r2SCAN+rVV10 run on AgScTe2 (space group I-42d, no. 122) finished: E_f = -0.7 eV per atom
r2SCAN meta-GGA run on NdYBI8 (space group C2, no. 5) finished: E_f = -1.2 eV per atom
r2SCAN+rVV10 run on BaSi2-type SrGe2 finished: E_f = -0.6 eV per atom
r2SCAN meta-GGA run on Ca2As7I (space group P213, no. 198) finished: E_f = -0.6 eV per atom
r2SCAN meta-GGA run on Rb2Pt2CuAg (space group C2/m, no. 12) finished: E_f = 0.4 eV per atom
r2SCAN+rVV10 run on InCl (space group Cmcm, no. 63) finished: E_f = -1.0 eV per atom [measured: InCl (P213): formation enthalpy -186 kJ/mol, or -0.964 eV/atom (298 K)]
r2SCAN+U run on Mg13Ni4VO18 (space group C2, no. 5) finished: E_f = -2.6 eV per atom
r2SCAN meta-GGA run on Sc3Pd2Pt6Sn4 (space group R-3m, no. 166) finished: E_f = -0.8 eV per atom